{"compound": "(110)-oriented CsAlSe2 surface", "space_group": "Ama2, No. 40", "system": "thickness t = 8.3 Å", "method": "N12-SX", "calculated band gap [eV]": 3.3}
{"compound": "(100)-oriented Rb2CuAuCl2Br4 surface", "space_group": "I4/mmm, No. 139", "system": "thickness t = 14.8 Å", "method": "HSE06", "electron affinity χ [eV]": 5.4}